Compound & Space group & Theory & Result \\
\hline
Al2 C1 Si1 Sr1 & Cmcm & r²SCAN & volumetric mass density 3.33 g/cm^3; E$_{coh}$ 4.30 eV per atom; N(E$_F$) 0.254 per eV per atom \\
Fe1 Sc1 & Pm$\bar{3}$m & r²SCAN & volumetric mass density 4.92 g/cm^3; E$_{coh}$ 4.23 eV per atom; N(E$_F$) 1.454 per eV per atom \\
Al1 As2 Ca3 Li1 Se2 & P2/m & r²SCAN+rVV10 & volumetric mass density 3.70 g/cm^3; energy relative to competing phases -24 meV/atom; E$_{coh}$ 4.23 eV per atom \\
P2 S1 Se1 Si2 Ta1 & Pnma & r²SCAN & volumetric mass density 4.49 g/cm^3; energy relative to competing phases 70 meV/atom; E$_{coh}$ 4.77 eV per atom \\
Fe1 Mn3 Os4 & P4/mmm & r²SCAN & volumetric mass density 15.39 g/cm^3; energy relative to competing phases 66 meV/atom; E$_{coh}$ 5.83 eV per atom; N(E$_F$) 0.79 per eV per atom \\
Cu24 Ge7 Sb1 & Imm2 & r²SCAN & volumetric mass density 8.85 g/cm^3; energy relative to competing phases 31 meV/atom; E$_{coh}$ 3.82 eV per atom; N(E$_F$) 0.25 per eV per atom \\
Ba1 N10 Si7 & P1 & r²SCAN & volumetric mass density 3.90 g/cm^3; energy relative to competing phases 104 meV/atom; E$_{coh}$ 5.83 eV per atom \\
LiBaSb & P63/mmc & r²SCAN+rVV10 & volumetric mass density 4.66 g/cm^3; energy relative to competing phases -69 meV/atom; E$_{coh}$ 3.36 eV per atom \\
O16 Te1 Ti7 & Cm & GGA-PBEsol & volumetric mass density 4.20 g/cm^3; energy relative to competing phases 51 meV/atom \\
Ca1 Cd1 F6 Rb2 & Pmc2$_1$ & r²SCAN & volumetric mass density 4.19 g/cm^3; energy relative to competing phases -1 meV/atom; E$_{coh}$ 4.21 eV per atom \\
Ag2 Ba6 Hf3 Li4 O24 Sc6 Sr6 Te6 & F222 & r²SCAN & volumetric mass density 5.92 g/cm^3; energy relative to competing phases 59 meV/atom; E$_{coh}$ 5.77 eV per atom \\
Ba6 Ru1 Sb2 & Fm$\bar{3}$m & r²SCAN+rVV10 & volumetric mass density 5.60 g/cm^3; E$_{coh}$ 3.45 eV per atom; N(E$_F$) 0.432 per eV per atom \\
MgIn2SnAs4 & I-4 & r²SCAN+rVV10 & volumetric mass density 5.04 g/cm^3; energy relative to competing phases 4 meV/atom; E$_{coh}$ 3.22 eV per atom \\
Mg1 Sb1 Sm1 & I4/mmm & r²SCAN & volumetric mass density 6.33 g/cm^3; energy relative to competing phases 46 meV/atom; N(E$_F$) 0.33 per eV per atom \\
Ba9 Bi1 O24 V5 & Cm & r²SCAN & volumetric mass density 5.43 g/cm^3; energy relative to competing phases 23 meV/atom; E$_{coh}$ 5.81 eV per atom \\
Bi2 C1 Nb2 & P$\bar{3}$m1 & r²SCAN & volumetric mass density 9.63 g/cm^3; E$_{coh}$ 5.33 eV per atom; N(E$_F$) 0.45 per eV per atom \\
Sr3Bi2O & Pbam & r²SCAN & volumetric mass density 6.22 g/cm^3; energy relative to competing phases 67 meV/atom; E$_{coh}$ 3.73 eV per atom; N(E$_F$) 0.06 per eV per atom \\
LaCu3 & P21/m & r²SCAN+rVV10 & volumetric mass density 7.92 g/cm^3; energy relative to competing phases 46 meV/atom; E$_{coh}$ 4.26 eV per atom; N(E$_F$) 0.64 per eV per atom \\
lanthanum tantalate & C2/c & r²SCAN & volumetric mass density 7.70 g/cm^3; energy relative to competing phases 7 meV/atom; E$_{coh}$ 7.37 eV per atom \\
Mo2 Nb2 O11 & P$\bar{1}$ & r²SCAN & volumetric mass density 4.34 g/cm^3; energy relative to competing phases 11 meV/atom; E$_{coh}$ 6.14 eV per atom \\
SrRh3O6 & Pnma & r²SCAN & volumetric mass density 7.02 g/cm^3; energy relative to competing phases 3 meV/atom; E$_{coh}$ 4.94 eV per atom; N(E$_F$) 0.36 per eV per atom \\
Ni1 Si2 Zr1 & P4/nmm & r²SCAN & volumetric mass density 5.64 g/cm^3; energy relative to competing phases 107 meV/atom; E$_{coh}$ 5.59 eV per atom; N(E$_F$) 0.54 per eV per atom \\
Ba1 O6 Sb2 Sr1 & R3 & r²SCAN & volumetric mass density 6.30 g/cm^3; energy relative to competing phases 123 meV/atom; E$_{coh}$ 4.75 eV per atom \\
Mg1 Sb3 Sc3 Te1 & P4/mmm & r²SCAN & volumetric mass density 5.26 g/cm^3; energy relative to competing phases 48 meV/atom; E$_{coh}$ 4.01 eV per atom; N(E$_F$) 0.10 per eV per atom \\
spinel magnesium indium selenide & - & r²SCAN+rVV10 & volumetric mass density 5.26 g/cm^3; energy relative to competing phases 10 meV/atom; E$_{coh}$ 3.47 eV per atom \\
Cu3 Ga2 Ge5 Ni8 Zn1 & P1 & r²SCAN & volumetric mass density 8.21 g/cm^3; energy relative to competing phases 36 meV/atom; E$_{coh}$ 4.19 eV per atom; N(E$_F$) 0.45 per eV per atom \\
Ga2 Mg5 Se8 & P2 & r²SCAN & volumetric mass density 3.80 g/cm^3; energy relative to competing phases 31 meV/atom; E$_{coh}$ 3.49 eV per atom \\
Al7 F30 K1 Si2 & P$\bar{3}$ & r²SCAN & volumetric mass density 3.15 g/cm^3; energy relative to competing phases 21 meV/atom; E$_{coh}$ 5.25 eV per atom \\
Be1 Co1 Ni1 Si1 & P2$_1$ & r²SCAN & volumetric mass density 6.41 g/cm^3; energy relative to competing phases 104 meV/atom; E$_{coh}$ 4.87 eV per atom; N(E$_F$) 0.18 per eV per atom \\
SrCa2Ti2O7 & Cmc21 & r²SCAN & volumetric mass density 4.26 g/cm^3; energy relative to competing phases 13 meV/atom; E$_{coh}$ 6.33 eV per atom \\
Al1 Cr1 Ge15 Ru15 & R3 & r²SCAN & volumetric mass density 9.76 g/cm^3; energy relative to competing phases 42 meV/atom; E$_{coh}$ 5.26 eV per atom \\
MgVO2 & P2/m & r²SCAN & volumetric mass density 4.66 g/cm^3; energy relative to competing phases 24 meV/atom; E$_{coh}$ 5.61 eV per atom \\